HSE06 predicts that monazite-type CaSeO4 has a calculated band gap E_g of 5.85 eV.
r2SCAN gives CeAl4 (I4/mmm) (remark: the magnetic order is undecided) a highest magnetic moment on any atom of 0.98 μB, a spontaneous magnetization of 0.12 T, a magnitude of the spin polarization at the Fermi level of 31 % and a FM stabilisation energy against the most favourable competing order of 0.0 meV per magnetic atom.